Relaxed structures from a DFT study of Cl on Te's site at the Zn core of the 30° Shockley partial in ZnTe (F-43m)

They can include metastable forms and reference structures, such as a clean host or a free molecule. Learned potentials proposed many of the starting structures, and made any amorphous part.

The defect in the dipole's cell (ClTe287Zn288, charge +1), relaxed in r2SCAN:
576
Lattice="23.1802 -21.2111 1.0321 21.8721 21.2111 -1.1864 0 0 17.2967" pbc="T T T"
Te 11.874 10.106 -0.557
Zn 29.396 11.079 -0.536
Te 29.394 13.697 -0.493
Te 16.923 6.582 -0.383
Te 24.454 6.62 -0.354
Zn 26.93 7.528 -0.419
Te 19.405 10.125 -0.371
Te 26.908 10.163 -0.44
Zn 14.373 10.987 -0.438
Te 14.408 13.656 -0.437
Zn 16.915 14.536 -0.354
Zn 24.416 14.581 -0.372
Zn 24.516 3.973 -0.267
Zn 19.408 7.47 -0.334
Zn 21.893 11.026 -0.338
Te 21.919 13.669 -0.344
Te 24.459 17.215 -0.31
Zn 19.494 18.096 -0.254
Te 22.051 3.076 -0.235
Te 27.241 -0.449 -0.055
Zn 22.234 0.431 -0.063
Zn 29.671 0.505 -0.071
Te 19.772 -0.455 -0.045
Zn 14.736 0.339 0.004
Te 24.941 -3.976 0.125
Zn 19.901 -3.1 0.111
Te 17.428 -3.983 0.17
Zn 27.431 -3.106 0.154
Te 15.007 -7.514 0.348
Te 30.056 -7.496 0.294
Te 32.58 -3.918 0.283
Zn 32.561 -6.615 0.382
Zn 12.477 -3.077 0.351
Zn 10.023 -6.622 0.585
Te 10.002 -4.021 0.638
Te 40.158 -4.019 0.746
Zn 35.117 -3.14 0.654
Zn 5.094 -3.082 0.81
Te 35.359 -0.45 0.944
Te 42.814 -0.461 0.903
Te 5.178 -0.44 0.929
Zn 2.733 0.46 1.028
Zn 40.356 0.454 0.958
Te 40.55 3.096 1.175
Zn 5.519 3.971 1.279
Zn 35.69 4.104 1.326
Te 35.676 6.713 1.397
Zn 33.168 0.735 1.539
Zn 8.108 7.46 1.488
Te 10.689 2.971 1.569
Te 33.179 3.294 1.59
Zn 30.658 7.592 1.601
Te 30.653 10.207 1.609
Zn 13.17 3.893 1.724
Te 13.15 6.568 1.679
Te 28.195 6.651 1.736
Te 15.648 10.116 1.73
Zn 25.655 11.052 1.729
Zn 28.161 14.593 1.683
Zn 28.228 4.019 1.816
Te 20.698 6.603 1.825
Zn 15.644 7.45 1.765
Zn 23.178 7.495 1.805
Te 23.168 10.141 1.799
Zn 18.141 11.004 1.79
Te 18.171 13.657 1.804
Te 25.663 13.684 1.766
Zn 20.67 14.553 1.826
Te 18.285 3.068 1.884
Te 25.785 3.086 1.903
Zn 20.761 3.951 1.908
Te 20.727 17.198 1.893
Zn 23.235 18.113 1.866
Zn 11.173 0.3 1.981
Te 23.509 -0.454 2.113
Te 30.97 -0.44 2.119
Zn 18.501 0.423 2.103
Zn 25.969 0.445 2.089
Te 16.054 -0.473 2.172
Te 26.153 -18.104 2.283
Zn 21.187 -17.211 2.309
Te 21.176 -3.979 2.281
Te 28.732 -3.969 2.344
Zn 16.17 -3.108 2.338
Zn 23.657 -3.102 2.271
Te 21.253 -14.567 2.387
Te 28.755 -14.579 2.407
Zn 23.762 -13.682 2.373
Te 23.777 -11.03 2.398
Zn 26.283 -10.159 2.42
Zn 18.783 -10.138 2.43
Te 18.752 -7.502 2.41
Te 26.27 -7.5 2.386
Zn 21.241 -6.624 2.365
Zn 28.773 -6.641 2.44
Zn 31.238 -3.121 2.393
Zn 16.311 -13.643 2.471
Te 31.303 -11.073 2.514
Te 16.286 -11.018 2.506
Zn 13.761 -6.642 2.527
Te 13.718 -4.028 2.481
Zn 33.808 -10.2 2.622
Te 33.822 -7.514 2.567
Zn 11.285 -10.137 2.67
Te 11.27 -7.523 2.718
Zn 36.337 -6.674 2.753
Te 36.391 -4 2.818
Zn 8.812 -3.095 2.844
Te 6.306 -3.994 2.945
Zn 38.925 -3.13 2.915
Te 8.861 -0.474 3.083
Te 39.089 -0.468 3.104
Zn 6.441 0.482 3.084
Zn 36.662 0.508 3.129
Zn 44.068 0.452 3.082
Te 1.474 -0.448 3.176
Te 6.778 3.108 3.445
Zn 39.355 4.018 3.352
Te 36.847 3.128 3.46
Zn 9.368 3.916 3.643
Zn 34.432 7.587 3.582
Te 9.354 6.587 3.676
Te 31.926 6.737 3.747
Zn 31.887 4.134 3.772
Zn 11.872 7.434 3.823
Te 11.888 10.119 3.773
Zn 29.402 11.081 3.785
Te 29.395 13.699 3.828
Te 14.509 3.047 3.942
Te 16.931 6.592 3.942
Zn 26.932 7.528 3.901
Te 26.918 10.161 3.874
Zn 14.393 10.99 3.889
Te 14.415 13.659 3.89
Zn 24.421 14.578 3.934
Te 29.491 3.124 3.984
Zn 16.991 3.934 4.026
Te 24.459 6.615 3.96
Zn 19.418 7.473 3.975
Te 19.413 10.127 3.953
Zn 21.899 11.027 3.955
Te 21.924 13.667 3.979
Zn 16.923 14.534 3.968
Te 24.459 17.213 4.008
Te 22.05 3.077 4.083
Zn 24.516 3.97 4.054
Zn 19.503 18.082 4.071
Te 12.357 -0.498 4.31
Te 19.78 -0.457 4.277
Te 27.241 -0.45 4.275
Zn 14.791 0.419 4.323
Zn 22.24 0.433 4.258
Zn 29.672 0.504 4.254
Zn 19.908 -3.1 4.436
Te 22.403 -18.112 4.462
Zn 24.925 -17.216 4.453
Te 24.999 -14.565 4.532
Te 22.503 -7.501 4.532
Zn 24.998 -6.63 4.537
Te 17.439 -3.99 4.5
Te 24.939 -3.975 4.45
Zn 27.43 -3.105 4.48
Te 17.521 -14.559 4.62
Zn 20.025 -13.671 4.558
Zn 27.52 -13.699 4.571
Te 20.025 -11.029 4.587
Te 27.539 -11.036 4.589
Zn 22.525 -10.149 4.559
Te 30.056 -7.505 4.618
Zn 17.496 -6.624 4.577
Te 32.579 -3.919 4.606
Zn 12.46 -3.105 4.633
Zn 30.055 -10.186 4.668
Zn 15.041 -10.143 4.684
Te 15.014 -7.521 4.679
Zn 32.56 -6.616 4.703
Te 12.537 -11.008 4.816
Zn 10.028 -6.638 4.903
Te 10.005 -4.03 4.976
Zn 35.115 -3.141 4.975
Te 40.162 -4.021 5.073
Zn 5.095 -3.084 5.124
Te 42.815 -0.471 5.233
Te 5.185 -0.441 5.236
Te 35.358 -0.451 5.266
Zn 2.74 0.461 5.345
Zn 40.359 0.451 5.283
Zn 10.047 0.301 5.406
Te 40.55 3.093 5.498
Zn 5.534 3.966 5.619
Zn 35.692 4.104 5.65
Te 35.678 6.712 5.722
Te 10.589 2.964 5.812
Zn 8.116 7.442 5.847
Zn 33.168 0.735 5.864
Te 33.181 3.293 5.915
Zn 30.665 7.593 5.925
Te 30.649 10.209 5.937
Te 13.13 6.519 6.005
Zn 25.67 11.054 6.03
Zn 28.156 14.588 6.004
Zn 13.137 3.812 6.058
Zn 28.231 4.015 6.14
Te 20.701 6.602 6.142
Te 28.203 6.647 6.054
Zn 15.624 7.429 6.086
Zn 23.181 7.478 6.107
Te 15.66 10.102 6.061
Te 23.191 10.123 6.103
Zn 18.162 10.994 6.117
Te 18.174 13.648 6.133
Te 25.659 13.68 6.083
Te 18.294 3.069 6.212
Te 25.783 3.095 6.232
Zn 20.768 3.949 6.229
Zn 20.68 14.526 6.154
Te 20.735 17.177 6.224
Zn 23.239 18.107 6.186
Te 23.508 -0.449 6.441
Te 30.97 -0.44 6.443
Zn 18.507 0.423 6.419
Zn 25.967 0.451 6.418
Te 16.06 -0.465 6.487
Te 26.163 -18.105 6.607
Zn 21.185 -17.209 6.633
Te 21.178 -3.976 6.61
Zn 16.159 -3.105 6.648
Zn 23.659 -3.098 6.597
Te 21.251 -14.566 6.711
Te 28.76 -14.583 6.739
Zn 23.76 -13.681 6.696
Te 23.776 -11.03 6.721
Zn 26.281 -10.158 6.743
Te 18.754 -7.501 6.739
Te 26.27 -7.499 6.709
Zn 21.242 -6.621 6.692
Te 28.733 -3.969 6.667
Zn 31.239 -3.121 6.716
Zn 16.313 -13.644 6.797
Te 31.304 -11.083 6.848
Te 16.291 -11.019 6.835
Zn 18.787 -10.137 6.756
Zn 13.757 -6.625 6.842
Zn 28.773 -6.64 6.761
Te 13.703 -4.011 6.798
Zn 33.804 -10.196 6.943
Te 33.819 -7.511 6.89
Zn 11.284 -10.131 6.998
Te 11.267 -7.517 7.048
Zn 36.333 -6.671 7.072
Te 36.388 -3.998 7.141
Zn 8.773 -3.06 7.146
Zn 38.921 -3.127 7.234
Te 6.289 -4.006 7.267
Te 39.086 -0.466 7.427
Zn 6.479 0.392 7.406
Zn 44.077 0.453 7.401
Te 1.484 -0.453 7.497
Te 8.873 -0.509 7.543
Zn 36.659 0.509 7.452
Zn 39.356 4.016 7.675
Te 6.763 3.054 7.782
Te 36.847 3.128 7.785
Zn 34.434 7.587 7.906
Zn 9.354 3.783 7.988
Te 9.363 6.505 8.017
Zn 31.89 4.134 8.097
Te 31.928 6.737 8.072
Zn 11.86 7.421 8.139
Te 11.878 10.108 8.089
Zn 29.401 11.081 8.115
Zn 26.958 7.511 8.222
Te 26.905 10.145 8.185
Zn 14.378 10.987 8.198
Zn 21.921 11.016 8.211
Te 14.406 13.657 8.208
Te 29.387 13.695 8.152
Zn 24.431 14.58 8.247
Te 14.498 3.01 8.27
Te 29.493 3.124 8.309
Zn 16.971 3.922 8.342
Te 16.931 6.586 8.263
Te 24.469 6.636 8.274
Zn 19.417 7.462 8.286
Te 19.449 10.119 8.303
Te 21.942 13.638 8.33
Zn 16.908 14.542 8.278
Te 24.46 17.209 8.335
Te 22.053 3.088 8.41
Zn 24.518 3.977 8.387
Zn 19.497 18.092 8.382
Te 12.341 -0.549 8.504
Te 27.244 -0.45 8.599
Te 19.775 -0.448 8.604
Zn 22.236 0.439 8.585
Zn 29.674 0.503 8.579
Zn 14.739 0.342 8.652
Te 22.404 -18.112 8.783
Zn 24.926 -17.217 8.772
Te 17.431 -3.979 8.82
Te 24.942 -3.975 8.775
Zn 19.903 -3.094 8.76
Zn 27.432 -3.107 8.805
Te 17.523 -14.561 8.945
Te 24.996 -14.565 8.854
Zn 20.026 -13.672 8.883
Zn 27.514 -13.694 8.893
Te 20.028 -11.03 8.912
Te 27.537 -11.032 8.911
Zn 22.528 -10.15 8.884
Te 22.505 -7.501 8.857
Te 30.055 -7.496 8.941
Zn 17.493 -6.615 8.901
Zn 25 -6.631 8.862
Te 32.579 -3.917 8.931
Zn 30.051 -10.172 8.987
Zn 15.041 -10.135 9.006
Te 15.01 -7.512 8.998
Zn 32.56 -6.614 9.028
Zn 12.477 -3.077 9
Te 12.538 -11.008 9.14
Zn 10.021 -6.623 9.233
Te 10 -4.022 9.286
Zn 35.115 -3.139 9.3
Te 40.158 -4.016 9.392
Zn 5.097 -3.086 9.454
Te 42.814 -0.465 9.549
Te 35.359 -0.45 9.591
Te 5.179 -0.444 9.577
Zn 40.356 0.453 9.604
Zn 2.734 0.457 9.676
Te 40.551 3.094 9.823
Zn 5.519 3.97 9.927
Zn 35.693 4.104 9.974
Te 35.679 6.712 10.047
Zn 8.107 7.459 10.136
Zn 33.169 0.735 10.189
Te 10.691 2.969 10.218
Te 33.182 3.293 10.24
Cl 23.288 10.055 10.225
Te 13.154 6.57 10.326
Zn 30.667 7.59 10.251
Te 30.646 10.206 10.261
Zn 25.693 11.028 10.334
Zn 28.144 14.566 10.329
Zn 13.172 3.893 10.372
Te 28.202 6.648 10.388
Zn 15.648 7.45 10.408
Zn 23.214 7.474 10.415
Te 15.648 10.118 10.373
Zn 18.128 11.029 10.412
Te 25.62 13.646 10.409
Te 18.155 13.669 10.45
Te 18.305 3.093 10.532
Zn 28.235 4.015 10.466
Te 20.721 6.661 10.469
Zn 20.643 14.558 10.452
Te 20.726 17.197 10.537
Zn 23.236 18.108 10.51
Zn 11.17 0.296 10.63
Te 25.786 3.095 10.555
Zn 20.785 3.981 10.555
Zn 25.969 0.449 10.74
Te 16.062 -0.462 10.82
Te 23.51 -0.449 10.761
Te 30.971 -0.44 10.769
Zn 18.51 0.442 10.751
Te 26.154 -18.107 10.931
Te 21.178 -3.976 10.93
Zn 23.659 -3.099 10.92
Zn 21.188 -17.21 10.956
Te 21.253 -14.567 11.036
Zn 23.762 -13.682 11.021
Te 23.777 -11.03 11.046
Te 26.271 -7.5 11.035
Zn 21.242 -6.621 11.014
Te 28.734 -3.97 10.993
Zn 16.174 -3.099 10.986
Zn 31.24 -3.121 11.042
Te 28.755 -14.58 11.055
Zn 16.313 -13.643 11.12
Zn 26.283 -10.16 11.069
Zn 18.786 -10.137 11.079
Te 18.754 -7.5 11.059
Zn 28.774 -6.642 11.089
Te 13.721 -4.024 11.129
Te 31.302 -11.073 11.16
Te 16.29 -11.018 11.156
Te 33.819 -7.513 11.214
Zn 13.762 -6.639 11.175
Zn 33.806 -10.199 11.264
Zn 11.284 -10.136 11.321
Te 11.268 -7.522 11.366
Zn 36.333 -6.671 11.397
Te 36.388 -3.999 11.465
Zn 8.802 -3.108 11.491
Te 6.292 -4.017 11.592
Zn 38.921 -3.127 11.559
Te 8.858 -0.485 11.73
Zn 6.441 0.479 11.732
Zn 44.069 0.453 11.725
Te 1.473 -0.453 11.823
Te 39.088 -0.466 11.751
Zn 36.661 0.508 11.777
Zn 39.356 4.017 11.999
Te 6.778 3.106 12.093
Te 36.848 3.128 12.109
Zn 34.434 7.587 12.231
Zn 9.368 3.915 12.291
Te 9.354 6.586 12.323
Zn 31.89 4.133 12.421
Te 31.928 6.736 12.398
Te 11.881 10.118 12.416
Zn 29.369 11.077 12.422
Zn 11.871 7.432 12.47
Te 26.859 10.153 12.517
Zn 14.38 10.994 12.528
Te 14.407 13.661 12.536
Te 29.381 13.694 12.477
Te 14.511 3.048 12.589
Te 29.493 3.125 12.636
Te 16.932 6.594 12.59
Te 24.447 6.667 12.604
Zn 19.425 7.445 12.647
Zn 26.945 7.518 12.553
Te 19.364 10.111 12.592
Te 21.921 13.712 12.617
Zn 16.908 14.543 12.622
Zn 24.449 14.578 12.603
Te 22.051 3.091 12.732
Zn 16.994 3.932 12.677
Zn 24.509 3.997 12.691
Te 24.457 17.209 12.656
Zn 19.495 18.094 12.711
Te 19.783 -0.45 12.924
Te 27.243 -0.45 12.922
Zn 22.242 0.44 12.906
Zn 29.674 0.504 12.903
Te 12.356 -0.499 12.957
Zn 14.791 0.42 12.971
Zn 21.676 11.175 12.985
Te 22.404 -18.112 13.109
Zn 24.927 -17.217 13.1
Te 17.44 -3.987 13.147
Te 24.941 -3.975 13.098
Zn 19.91 -3.096 13.084
Zn 27.431 -3.106 13.128
Te 24.999 -14.565 13.18
Zn 20.026 -13.671 13.206
Zn 27.52 -13.699 13.219
Te 20.027 -11.029 13.236
Te 27.539 -11.036 13.237
Zn 22.527 -10.149 13.207
Te 22.504 -7.5 13.18
Zn 17.497 -6.622 13.224
Zn 24.999 -6.63 13.186
Te 17.523 -14.559 13.268
Zn 30.056 -10.186 13.316
Zn 15.041 -10.142 13.332
Te 15.015 -7.52 13.326
Te 30.057 -7.506 13.267
Te 32.58 -3.919 13.255
Zn 12.457 -3.107 13.28
Zn 32.56 -6.617 13.352
Te 12.536 -11.008 13.464
Zn 10.021 -6.643 13.549
Te 10 -4.034 13.624
Zn 35.116 -3.14 13.625
Te 40.157 -4.015 13.719
Zn 5.096 -3.088 13.773
Te 35.359 -0.451 13.915
Te 42.813 -0.463 13.876
Te 5.184 -0.445 13.883
Zn 40.355 0.454 13.931
Zn 2.74 0.46 13.992
Zn 10.046 0.297 14.053
Te 40.549 3.095 14.147
Zn 5.534 3.966 14.267
Zn 35.693 4.103 14.299
Te 35.679 6.711 14.371
Zn 33.169 0.734 14.512
Te 10.588 2.961 14.459
Zn 8.116 7.441 14.495
Te 33.182 3.293 14.565
Zn 30.659 7.593 14.573
Te 30.63 10.21 14.571
Zn 13.134 3.809 14.706
Te 13.127 6.516 14.651
Te 28.194 6.652 14.712
Zn 15.621 7.423 14.741
Te 15.627 10.098 14.703
Zn 25.672 11.067 14.711
Zn 28.159 14.59 14.662
Zn 28.227 4.019 14.789
Te 20.693 6.597 14.81
Zn 23.168 7.468 14.788
Te 23.185 10.125 14.79
Zn 18.111 10.998 14.782
Te 18.164 13.653 14.777
Te 25.659 13.686 14.751
Zn 20.657 14.569 14.817
Zn 23.241 18.11 14.84
Te 18.291 3.067 14.862
Te 25.777 3.104 14.866
Zn 20.767 3.941 14.887
Te 20.726 17.207 14.865
Te 16.058 -0.467 15.135
Te 23.508 -0.448 15.086
Te 30.971 -0.44 15.093
Zn 18.506 0.42 15.069
Zn 25.965 0.457 15.058
Zn 23.66 -3.098 15.244
Te 26.163 -18.106 15.255
Zn 21.186 -17.21 15.281
Zn 23.761 -13.681 15.344
Zn 21.242 -6.621 15.339
Te 21.179 -3.976 15.256
Te 28.734 -3.97 15.315
Zn 16.157 -3.107 15.296
Te 21.252 -14.566 15.359
Te 28.76 -14.584 15.387
Zn 16.313 -13.644 15.445
Te 23.776 -11.03 15.369
Zn 26.282 -10.159 15.391
Zn 18.787 -10.137 15.404
Te 18.754 -7.501 15.386
Te 26.271 -7.5 15.357
Zn 28.774 -6.64 15.409
Te 13.701 -4.012 15.445
Zn 31.24 -3.122 15.366
Te 31.304 -11.084 15.496
Te 16.291 -11.019 15.482
Te 33.819 -7.512 15.54
Zn 13.754 -6.627 15.488
Zn 33.803 -10.197 15.593
Zn 11.27 -10.133 15.638
Te 11.263 -7.519 15.693
Zn 36.333 -6.672 15.725
Te 36.388 -3.999 15.79
Zn 8.772 -3.061 15.796
Te 6.287 -4.005 15.918
Zn 38.921 -3.126 15.887
Zn 44.076 0.453 16.049
Te 1.484 -0.451 16.144
Te 39.086 -0.465 16.077
Zn 6.478 0.391 16.053
Zn 36.659 0.508 16.102
Te 8.871 -0.51 16.19
Zn 39.355 4.017 16.325
Te 6.762 3.053 16.43
Te 36.847 3.128 16.434
Zn 9.354 3.782 16.636
Zn 34.43 7.587 16.553
Zn 31.885 4.135 16.743
Te 9.362 6.504 16.665
Te 31.924 6.738 16.719
Zn 11.859 7.419 16.788
Te 14.492 3.007 16.918
Te 29.489 3.126 16.956
Zn 16.964 3.919 16.993
Te 12.339 -0.55 17.151
Te 22.404 -18.112 17.432
Zn 24.926 -17.216 17.42
Te 24.996 -14.565 17.502
Zn 20.026 -13.672 17.531
Zn 27.514 -13.694 17.541
Zn 22.527 -10.15 17.532
Te 22.505 -7.502 17.504
Zn 17.49 -6.619 17.548
Zn 25 -6.631 17.51
Te 17.523 -14.56 17.593
Te 20.028 -11.03 17.56
Te 27.538 -11.031 17.56
Zn 30.053 -10.173 17.636
Zn 15.035 -10.137 17.651
Te 12.531 -11.008 17.78
